ordered In$_{0.25}$Ga$_{1.75}$O$_3$ [P$\bar{1}$], Ga-site Si, crystallographic site 2i, (x, y, z) = (0.42, 0.41, 0.79) / DD-RSH-CAM / charge-state transition level (0/+) referenced to the VBM: 5.38 eV / charge-state transition level (0/+) under the CBM: 0.03 eV
hexagonal boron nitride, B-site Al complexed with B-site Al / r2SCAN (remark: Al_B–Al_B(0) has rearranged away from the named sites) / binding energy ($\mathrm{Al_{B}}$ (q = 0) + $\mathrm{Al_{B}}$ (q = 0) -> ($\mathrm{Al_{B}}$-$\mathrm{Al_{B}}$) (q = 0), energy released on pairing): 0.47 eV
HgWO$_4$ (mercury tungstate) [C2/c], neutral O vacancy, 8f site at (0.1, 0.09, 0.03), O-rich conditions / r2SCAN / energy of formation: 3.21 eV
ordered W$_{0.5}$Mo$_{0.5}$S$_2$ [P$\bar{6}$m2], S-site N, 2h site at (1/3, 2/3, 0.13), under growth conditions most favorable to the defect / r2SCAN+rVV10 with HSE06 band edges / ΔH$_f$ (E$_F$ = E$_{VBM}$ + E$_g$/2): 1.10 eV
Zn2SiO5 [Imm2], (110) surface, ending in half a plane of O over ZnO, from the bulk band edges / HSE06 / CBM depth below vacuum: 3.26 eV
V$_{12}$CrSi$_3$(001) slab [Pmmm], terminated by V$_2$Si over V and V$_2$Si / r2SCAN / work function: 4.54 eV
double perovskite Sr$_2$DyNbO$_6$, Dy-site Zr, at the allowed chemical potentials that minimize its formation energy / r2SCAN with HSE06 band edges (remark: further charges may be stable) / formation energy at the VBM for charge state +1: -4.15 eV / formation energy at the VBM for charge state 0: 0.19 eV
Zr$_2$FeNiIr$_2$Al$_2$(001) slab [P$\bar{4}$m2], terminated by a half-occupied layer of NiIr over ZrAl / r2SCAN / surface energy: 2.33 J m⁻²